Crystal, Space group, Method, E_f [eV/atom]
Nb3RhIr2, P4/mmm, r2SCAN, -0.55
Zn3Mg2Ge, R-3m, r2SCAN, -0.05
IrRhCa2O6, C2/m, r2SCAN, -1.92
ZnCu3Pd4, I4/mmm, r2SCAN, -0.29
Ga2ZnPt4Mg, R-3m, r2SCAN, -0.66
NpBiBr6, C2/m, r2SCAN+rVV10, -1.31
Pb4B2O10S, P21/c, r2SCAN, -1.80
AlRuNiTi, F-43m, r2SCAN, -0.73
KAmGeS4, P21, r2SCAN+rVV10, -1.32
Pt7Ru, Fm-3m, r2SCAN, 0.03
Cs2BaZnBi2, Pmc21, r2SCAN+rVV10, -0.65
Al5Sb3Se3, Pmm2, r2SCAN+rVV10, -0.54
Tl2Ca(SeO3)2, C2/m, r2SCAN+rVV10, -1.42
CoMn2Cr, P4/mmm, r2SCAN, -0.16
Mn2ZnGeO6, R3, r2SCAN+U, -1.91
RuEu2LiO6, P21/c, r2SCAN, -2.38
AlAgY2, P4/mmm, r2SCAN, -0.39
CdCu2GeSe2S2, C2, r2SCAN, -0.47
IrSr3Ge3, Cmcm, r2SCAN, -0.62
Zr2Pd9Bi, P4/mmm, r2SCAN, -0.64
NpPa2Na3Se6, C2/m, r2SCAN+rVV10, -1.57
Cu6CaAs2, P4/mmm, r2SCAN, -0.28
Mn13Ho10C18, I-43m, r2SCAN, -0.38
PuPdBa2O6, R-3, r2SCAN+U, -2.58
BeNa2PH, P21/m, r2SCAN, -0.44
CuSrSbS3, Pbam, r2SCAN, -1.05
Ti3Ge, Pm-3n, r2SCAN, -0.44
PtPd4Mn, P2/m, r2SCAN, -0.27
Ca2CuP, P21/m, r2SCAN, -0.78
CuTe2, Pnnm, r2SCAN+rVV10, -0.02
Al4FeLa, P21/m, r2SCAN, -0.31
Ba2MgZn4In3, P-4m2, r2SCAN, -0.35